Calculations on CoPdPt₂ (11-20) in R-3m (5.4 Å film) with r²SCAN yield a computed E_gap of 0.00 eV. Calculations on Ta substituting for W (site 1 of 2) in W4MoC5 in P-6m2 (1 in 16) with r²SCAN yield a unit-cell parameter a of 2.917 angstrom, a cell length c of 14.18 angstrom, a mean dopant–neighbour distance over the 6 closest atoms of 2.233 angstrom and a relative change in mean atomic volume of 0.457 %. Calculations on AuNiSb (110) in F-43m (4.2 Å film) with r2SCAN+rVV10 yield a density of states N(E) averaged over approximately EF ± 0.2 eV of 0.847 states/eV per atom. With HSE, we obtain for beta-SeO2 in Pmc21 a computed widest gap in the density of states around EF of 5.198 eV and a computed electronic gap between occupied and empty levels of 5.198 eV. Calculations on V₄W₅ (001) in C2/m (6.5 Å film) with r²SCAN yield a density of states N(E) averaged over approximately EF ± 0.2 eV of 1.140 states/eV per atom. Calculations on a thin (110)-oriented layer of IrO₄Ti (about 9 Å thick ({100} on the underlying tetragonal axes)) with HSE (remark: doubtful) yield a computed minimum direct energy gap of 0.385 eV. Calculations on AlCoTi (110) in Cmcm (10.9 Å film) with HSE12 (remark: doubtful: it includes the strain energy of another functional's geometry) yield a surface energy per unit area of 2.69 J m-2. With GGA-PBEsol, we obtain for a neutral Li interstitial defect (Liᵢ) in ordered Cd₀.₅Zn₀.₅In₂O₄ in C2/m (28-atom cell, from the pure elements) a ΔEf of -1.13 eV. With r²SCAN, we obtain for a Li dopant on a Zn site (Li_Zn) in ordered Mg₂.₅Zn₀.₅Ag in Pbam (1 in 4) an energy of substitution of -0.02 eV. With revTPSS, we obtain for ordered PbSnS₀.₅Te₀.₂₅Se₁.₂₅ in Pm (remark: doubtful: it includes the strain energy of another functional's geometry) an enthalpy of formation of -0.49 eV/atom. Calculations on Ge₅Te₆ in C2/m with r²SCAN yield a density of states N(E) averaged over approximately EF ± 0.4 eV of 0.440 states/eV per atom. Calculations on a sheet of MgMn2O8 in P-3m1 (1 layer) with LDA yield an EA of 6.80 eV. Calculations on ordered Sn₀.₅Ge₀.₅ (001) in P2₁ (15.1 Å film, hydrogen-capped) with HSE yield a computed minimum direct energy gap of 1.197 eV and a γ (relative to bulk and molecular H₂) of 0.654 J m-2. Calculations on the (110) surface of MgAu2Sn in Fm-3m (4.8 Å film) with r²SCAN yield a density of states N(E) averaged over approximately EF ± 0.2 eV of 0.330 states/eV per atom. With r2SCAN+D3(BJ), we obtain for AsGeSe in C2/m (remark: doubtful) a CBM effective mass of 0.15 m0. With GGA-PBEsol, we obtain for stannite copper iron tin sulphide (100) (13.5 Å film) (remark: not the ground state) a total magnetic moment per atom of 0.48 Bohr magnetons per atom.